Calculated properties

We ran PBE on TiSiO4 (C2221) (on the lattice of GeSiO4) and found that its electron effective mass m* is 2.86 m_e. We ran PBEsol on TaBiSr2O6 (Amm2, No. 38) (remark: doubtful) and found that its electron effective mass m* is 1.60 m_e. When AlB3N2As2 (Pmm2) is calculated with LDA, the electron effective mass m* is 0.43 m_e. When Zr2SnBaO6 (Pmm2, No. 25) is calculated with LDA, the electron effective mass m* is 0.76 m_e.